Calculations on the band of the O-H stretch of hydrogen-bonded OH bonded to Si (the higher in wavenumber of 2 such; one mode per cell) at the reacting site after the step Ru(chd)(CO)3 → Ru(chd)(CO)2* + CO (chd = 1,3-cyclohexadiene) on alpha-cristobalite SiO₂ (101) surface carrying 4.9 × 10¹⁴ single silanols/cm² (1.6 nm² supercell) with r2SCAN+rVV10 (remark: the product may have lower forms) yield a mean bond distance of the stretching bonds of 0.965 angstrom, a Cartesian IFC between the bonded atoms in the bond direction of 48.0 eV/Å² and a H···O hydrogen-bond length of 2.11 angstrom.
With DD-PBE0 on HSE06 geometries, we obtain for the magnesium-lithium pair (Mg_Hf–Liᵢ) in monoclinic hafnium(IV) oxide (charge 0, spin 1/2, about C1 symmetry, nucleus: O with 1 Li at 2.01 Å, 2 Hf at 2.03 to 2.13 Å and 1 Mg at 2.07 Å, 2.68 Å from the atom with the most spin) (remark: this charge is never the stable one; the sign means little, as η is near 1) a nuclear quadrupole coupling constant of ¹⁷O of -0.93 MHz.